First-principles data

crystal, space group, functional, bulk modulus [GPa]
monoclinic K3BiCd2O6, C2/m, r²SCAN+rVV10, 89
orthorhombic Mn4SiB2, Cmmm, DFT-r2SCAN, 118